compound, space group, method, net spin moment (with spin-orbit coupling) [μB per formula unit]
Sr2Ca3Sb3, P63/mcm, r2SCAN+rVV10, 0.86